Simulation summary

[DFT-PBEsol] ordered In0.5Al0.5P0.75As0.25 (Pm, #6), tellurium dopant on an arsenic site, substitution level 1/4 (remark: doubtful): substitutional energy = 0.91 eV
[optB88-vdW] WMoSeTe3 (P21/m), sheet, 2 layers: ionization potential = 5.18 eV
[DFT-PBEsol] Ge (P43212), (001) surface, 9.0 Å film, hydrogen-capped: ionization potential = 5.10 eV
[DFT-PBE] AlAsIn2P2 (Imm2, #44), neutral arsenic vacancy, 30 atoms per supercell, pure elements as reference: energy of formation = 3.26 eV